When a Si atom (bonded to 3 H, and to 3 Ru of the surface) of intact adsorbed SiH3 on 0.25 ML O(hcp)/Ru(0001)-(2×2) (coverage 0.99 per nm²) is calculated with r2SCAN ΔSCF on r2SCAN+rVV10 geometries (remark: not checked against measurements; at best metastable, as a reacted form is lower), the ΔE_B(Si 2p3/2) relative to Si bound to 4 H in SiH₄(g), with the adsorbate-free work function φ added to the Fermi-referenced E_B is -2.49 eV, the initial-state (IS) shift of the Si 2p3/2 core-electron binding energy from that of Si attached to 4 H in gaseous SiH₄, corrected by adding the adsorbate-free surface's work function is 1.07 eV and the screening contribution to the Si 2p3/2 binding energy shift with respect to Si bound to 4 H in gaseous SiH₄, with the work function of the adsorbate-free surface added is -3.56 eV. We ran LAK + Boltzmann transport with a constant mean free path on monoclinic As₂Mo (C2/m) (r2SCAN structure, axes b < c < a) (remark: not checked against measurements) and found that its transverse Lorentz-force magnetoresistance Δρ/ρ (mean over three axes, B × MFP = 100 T nm) is 0.88 %, its transverse Lorentz-force magnetoresistance Δρ/ρ (mean over three axes, B × MFP = 1000 T nm) is 37 %, its longitudinal orbital magnetoresistance Δρ/ρ at Bℓ = 100 T nm, averaged over three axes is 0.47 % and its longitudinal orbital magnetoresistance Δρ/ρ at Bℓ = 1000 T nm, averaged over three axes is 16 %. When the reaction SiH2I* → SiH2* + I* on Si-terminated tetragonal WSi2(112) is calculated with rev-vdW-DF2 (remark: this method missed its lab check; no saddle, as the path falls straight to the products), the E_a along the proposed path (from the adsorbed reactant) is 0.11 eV. When one Cs atom on free-standing monolayer 1H-MoS2 with two neighbouring empty S columns (at the transition state for passing through) is calculated with r2SCAN+rVV10, the vertical distance from the sheet midplane is 0.00 Å, the Bader charge of Cs is 0.66 e, the Hirshfeld magnetic moment of Cs is 0.01 μB, the spin moment of the whole cell (N↑ − N↓) is 1 μB, the shortest cesium–molybdenum distance is 2.69 Å and the shortest cesium–sulfur distance is 3.21 Å.